When LiIn (Fd-3m) is calculated with revPBE, the compressional wave velocity vp is 2.91 km/s, the shear wave velocity is 1.28 km/s and the Debye temperature is 127 K.
When KTaO3 (Pm-3m) is calculated with DFT-PBEsol, the compressional wave velocity vp is 7.30 km/s, the shear wave velocity is 4.28 km/s and the Debye temperature is 600 K. In the lab, it shows a Debye temperature of 594 K (cubic perovskite, from elastic constants).